Calculated properties

## aqueous cleavage of the Si-O bond of Si(CH3)2(CH2OC(O)(C(CH3)(=CH2)))-OCH2CH3 by OH⁻, 3 further explicit waters, etchant at 1 mol/L, associative path
PBE0-D3(BJ)/SMD//B3LYP-D4 results
remark: this method missed its lab check; the change with temperature is unreliable
log10 of the Eyring rate per bond in s⁻¹ (80 °C, 1 mol/L of etchant): 1.6

## HNMe2 adsorbed on bare CoSi2(111), ending in a Si-Co-Si trilayer, coverage 0.91 per nm², intact
r²SCAN+rVV10 results
remark: not checked against measurements
adsorption energy (negative if bound): -1.53 eV

## gas-phase reaction Al(CH3)3 + cyclo[NHSiH2NHSiH2] → Al(NHSiH2NHSiH2CH3)(CH3)2, second reactant: a molecular model of a silazane ring of two Si; surface modeled: silicon nitride
CCSD(T)//ωB97X-D3(BJ) results
remark: not checked against measurements; the new group bends back onto the metal, which a surface may not allow; a structure keeps a stray imaginary mode
reaction enthalpy at 298 K: -166.4 kJ/mol

## the reaction SiH2Br2* → SiH2Br* + Br* on W(110)
RPBE//rev-vdW-DF2 results
remark: not checked against measurements
reaction energy (each species adsorbed separately): -1.05 eV

## perovskite SrTiO3 with 1 Hf for Ti in 4 formula units, (001) film clamped to the lattice of SrMoO3, space group P1, pseudocubic axes a ≤ b, single domain at 0 K and fixed strain
r²SCAN+rVV10 with its own Born charges and ε∞ results
remark: this method missed its lab check; for one orientation of the dopants; the cell is polar, so this may be a frozen ferroelectric's response; omits the quantum motion that keeps real SrTiO3 non-polar
static permittivity along a: 75.4
static permittivity along b: 80.2
static permittivity along c: 51.0

## MoSi₂ in I4/mmm, No. 139
RPBE on rescaled r²SCAN geometries results
remark: not checked against measurements
bulk ballistic conductance per area at 300 K (along [110]): 0.116 ×10¹⁵ S/m²

## gas-phase dissociative electron attachment e⁻ + Rh(hfac) → Rh + hfac⁻, hfac: hexafluoroacetylacetonato
B2GP-PLYP-D3(BJ)//ωB97X-D3(BJ) results
remark: not checked against measurements; a ground state's spin is unsure; an atom's spin-orbit lowering may be too small
thermochemical threshold energy at 0 K: -0.29 eV

## CaF2-type NiSi₂, germanium on the silicon site
r2SCAN meta-GGA results
remark: not checked against measurements
isotropic principal value of the elastic dipole (positive if it expands the crystal): 3.5 eV

## gaseous BClBr⁻, singlet, anion of: bromochloroboron
ωB97X-D3(BJ) results
B-Cl distance: 1.875 Å
B-Br distance: 2.131 Å
Br-B-Cl angle: 103 degrees

## tetragonal ZrO₂ in P42/nmc with Al at 6.25% and Sc at 6.25% of the cation sites and O vacancies at 3.12% of the O sites for charge neutrality, stress-free, one quasi-random Zr28Al2Sc2O62 cell
DFT-LDA results
remark: not checked against measurements; the tetragonal cell is distorted, and is tetragonal only on average
shortest edge of the pseudocubic cell: 5.027 Å
middle edge of the pseudocubic cell: 5.034 Å
longest edge of the pseudocubic cell: 5.089 Å

## gaseous BCl(SMe), name: chloro(methanethiolato)boron
ωB97M-V//ωB97X-D3(BJ) results
remark: not checked against measurements
adiabatic electron affinity: 1.15 eV

## bilayer WS₂ on monolayer MoS₂ with the stacking sequence AbA/BaB/AbA, sites lettered from the bottom, anions in capitals, strained to a common lattice
r²SCAN+rVV10 results
remark: not checked against measurements
spacing between the facing atomic planes of layers 1 and 2 (from the bottom): 3.125 Å
spacing between the facing atomic planes of layers 2 and 3 (from the bottom): 3.133 Å

## gaseous HN3, name: hydrazoic acid
ωB97X-D3(BJ) results
zero-point energy: 0.594 eV

## the gas-phase dissociation SiMe3Cl → SiMe3 + Cl
B2GP-PLYP-D3(BJ)//ωB97X-D3(BJ) results
remark: not checked against measurements
bond dissociation energy at 0 K: 4.99 eV

## gas-phase dissociation allyl⁻ → C2H3⁻ + CH2, parent molecule: allyl radical
ωB97M-V//ωB97X-D3(BJ) results
remark: not checked against measurements
dissociation energy at 0 K: 5.13 eV

## gas-phase dissociative electron attachment e⁻ + GeMe3Br → GeMe3⁻ + Br
ωB97M-V//ωB97X-D3(BJ) results
remark: not checked against measurements
thermochemical threshold energy at 0 K: 2.60 eV

## non-crystalline Al₂O₃, one N2 molecule, at one cell's lowest site, centred 2.16 Å from the nearest atom of the undisturbed glass, closest contact N to O 2.36 Å
rev-vdW-DF2 on r²SCAN+rVV10 geometries results
remark: not checked against measurements; a learned potential made the glass; for the intact gas, which may also react with the glass
solution energy (from the free gas, negative if bound): 1.00 eV

## Si(100) slab with HF uptake of 5.1 molecules per square nanometre, built from the bare p(2×2) surface with buckled dimers, removal of one surface atom as SiF4(g), 1.18 nm² cell
rev-vdW-DF2//r²SCAN+rVV10 results
remark: not checked against measurements; a rebuilt layer, which a real surface needn't reach; an upper bound
removal energy (at the easiest site found, with any ligands taken from the surface): 2.18 eV

## the gas-phase protolysis IrCl3 + CH3OH → Ir(CH3O)Cl2 + HCl
collision-limit rate theory on ωB97M-V//ωB97X-D3(BJ) results
remark: this method missed its lab check on rates; no saddle was found, and the real rate may be far lower; a ground state's spin is unsure; needs a change of spin, so may be far slower; the pair may be trapped as a complex; a second search found a slower path, over a saddle; strong spin-orbit coupling is left out
log10 of an upper bound on the reaction probability per collision (100 °C, singlet path, high-pressure limit): -3.8
log10 of an upper bound on the reaction probability per collision (200 °C, singlet path, high-pressure limit): -3.3
log10 of an upper bound on the reaction probability per collision (300 °C, singlet path, high-pressure limit): -3.0
log10 of an upper bound on the reaction probability per collision (400 °C, singlet path, high-pressure limit): -2.8

## amorphous SiO2 with 4.1 OH per nm², reaction O-[C4H12NSi]* + HfCl4 → O-HfCl3* + [C4H12NSi]Cl at a full inhibitor layer of bis(dimethylamino)dimethylsilane (bound by SiMe2(NMe2)2 + H* → SiC4H12N* + C2H7N; 2.1 per nm²), 1.45 nm² cell
rev-vdW-DF2//r²SCAN+rVV10 results
remark: not checked against measurements; from a constrained structure, not a true saddle; one patch of a glass that a learned potential made; the slab has a lower form
transition-state energy (relative to the separated reactants): 0.52 eV
activation barrier (from the adsorbed state): 1.26 eV

## Ga in place of one Nb atom in the top plane of the Nb(110) surface
rev-vdW-DF2 results
height of Ga above the clean surface's top atoms: 0.00 Å
displacement of Ga from the lattice site: 0.00 Å
distance from Ga to the nearest Nb: 2.81 Å
Bader charge of Ga: -0.64 e
largest displacement of a host atom: 0.10 Å

## clean (101) facet of anatase-phase TiO₂, ordered monolayer of the phosphonic acid C2H7O3P (R-PO(OH)2 → RPO3H* + H*, R = ethyl, H* on a surface anion)
optB88-vdW on rev-vdW-DF2 geometries results
remark: this kind of calculation missed its lab check; at one density or more, protons moved, so the layer isn't quite the equation's product
packing density with the lowest energy per molecule (out of 2.58, 3.45 and 5.17): 2.58 molecules/nm²

## gas-phase dissociation Bi(OtBu)⁺ → Bi + OtBu⁺ (rearranged)
ωB97M-V//ωB97X-D3(BJ) results
remark: not checked against measurements
dissociation energy at 0 K: 0.83 eV

## wurtzite AlN with Mg on 8.33% of the cation sites and Zr on 8.33% of the cation sites, (0001) film at -2% biaxial strain, one quasi-random Al40Mg4Zr4N48 cell
r²SCAN+rVV10 results
effective coordination number of N: 3.9
mean bond length of N: 1.897 Å

## AbA BaB-stacked van der Waals heterostructure of monolayer MoSSe (Se-Mo-S, Se side down) on monolayer WSe₂, sites lettered from the bottom, anions in capitals, strained to a common lattice
HSE06 on r²SCAN+rVV10 geometries results
remark: not checked against measurements
valence band maximum relative to the vacuum above (at K): -6.238 eV
share of the valence band maximum on layer 1 from the bottom: 96 %
share of the valence band maximum on layer 2 from the bottom: 4 %
conduction band minimum relative to the vacuum above (at K): -4.587 eV
share of the conduction band minimum on layer 1 from the bottom: 0.00 %
share of the conduction band minimum on layer 2 from the bottom: 100 %

## wurtzite Al₀.₆₇Sc₀.₃₃N alloyed with Lu at 4.17% of the cation sites, stress-free, one quasi-random Al30Sc16Lu2N48 cell, uniform polarization reversal through the layered hexagonal structure
HSE06 on r²SCAN+rVV10 geometries results
remark: not checked against measurements
switching barrier: 79.6 meV per formula unit

## P21/c monoclinic phase of Hf₀.₅Zr₀.₅O₂ with N dopants at 6.25% of anion sites and charge-neutralizing O vacancies at 3.12% of sites, stress-free, one quasi-random Hf16Zr16O58N4 cell
r²SCAN+rVV10 results
remark: not checked against measurements
shortest edge of the pseudocubic cell: 5.139 Å
middle edge of the pseudocubic cell: 5.189 Å
longest edge of the pseudocubic cell: 5.308 Å

## OSG (SiCOH) with one methyl group per three Si atoms (modeled as Si₃₀C₁₀O₅₅H₃₀), reaction Si-O + HF → Si-F + H-O of one molecule with one Si-O bond, at one 1.6 Å bond picked as typical, with the attacked Si bonded to 4 O, and the leaving O to 2 Si at an angle of 164° to the bond, in the product
r²SCAN+rVV10 results
remark: the glass is a bond-switching model
Bader charge of the attacked Si: 3.28 e
Bader charge of the leaving O: -1.44 e
Bader charge of the molecule's F: -0.86 e
Bader charge of the transferred H: 0.63 e

## bare (110)-oriented molybdenum surface, surface Mo atom (bonded to 10 Mo, and to Si and C of the adsorbate; 0.1 Å above the adsorbate-free surface's top heavy atom) beside the adsorbed product of the step SiMe3* → SiMe2* + Me* (earlier: SiMe3(NMe2) dissociates at its bond to NMe2), coverage 0.89 per nm²
RPBE ΔSCF on r²SCAN+rVV10 geometries results
remark: its lab check passed, but had no case like this; the product may have lower forms
core-level Mo 3d5/2 binding energy (from the Fermi level, calibrated to one measured line): 227.74 eV
core-level Mo 3d5/2 binding-energy shift (relative to the substrate's own line): -0.16 eV

## gaseous BH2(SiMe3)⁺, doublet, rearranged, cation of: (trimethylsilyl)borane
ωB97X-D3(BJ) results
shortest B-H distance: 1.189 Å
B-Si distance: 2.045 Å

## CHCHC* → CHC* + CH* on Hf/N-terminated HfN(100)
rev-vdW-DF2 results
remark: not checked against measurements; the program warned about an electronic state
reaction energy (each species adsorbed separately): 0.93 eV

## the gas-phase dissociative electron attachment e⁻ + SeH(SH) → SeH⁻ + SH
ωB97M-V//ωB97X-D3(BJ) results
remark: not checked against measurements
thermochemical threshold energy at 0 K: 0.25 eV